First-principles data

formula & space group & method & volume per atom [Å3/atom] \\
\hline
Na3Sr3AsSb2 & P-62m & HSE06 & 30.5 \\